Simulation summary

When rhombohedral CdCl2(0001)/hexagonal WSe2(0001), lattice match 2 is calculated with r²SCAN+rVV10, the work of separation is 0.234 J m-2, the shortest interatomic distance across the interface is 3.48 angstrom and the interface dipole barrier is -0.0304 eV.

When hexagonal Zr(0001)/cubic TiIr3(111) is calculated with r²SCAN+rVV10, the work of separation is 5.60 J m-2, the shortest interatomic distance across the interface is 2.71 angstrom and the contact potential difference is -0.679 eV.

We ran r²SCAN+rVV10 on AlB2-type YSi2(11-20)/tetragonal CdAs2(100) (remark: this method failed a lab check: work of separation) and found that its work of separation is 0.922 J m-2.

When P63/mmc WB2(0001) on P-3m1 CaMg2Bi2(0001) is calculated with r²SCAN+rVV10 with HSE06 band edges (remark: this method failed a lab check: a barrier's change between two metals on one substrate), the electron barrier height is 0.0287 eV.

We ran r²SCAN+rVV10 with HSE06 band edges on a film of rhombohedral Ga2O3(0001) on hexagonal BN(0001) and found that its hole barrier from Ga2O3 into BN is -0.0544 eV and its electron barrier from BN into Ga2O3 is -0.937 eV.

We ran r²SCAN+rVV10 on Pt(111) on a Nb2O5(111) substrate (remark: this method failed a lab check: a work of adhesion's change between two substrates) and found that its work of separation is 0.990 J m-2, its effective work of adhesion min(W_sep, 2γ_metal) is 0.986 J m-2 and its contact angle is 122 °.

We ran r²SCAN+rVV10 on F-43m SiC(110) on F-43m BAs(110) and found that its work of separation is 2.41 J m-2, its shortest interatomic distance across the interface is 1.55 angstrom and its interface dipole barrier is 0.0119 eV.

When Im-3m Ta(100) on Pnma SrCO3(101) is calculated with r²SCAN+rVV10, the shortest interatomic distance across the interface is 2.19 angstrom and the interface dipole barrier is 2.18 eV.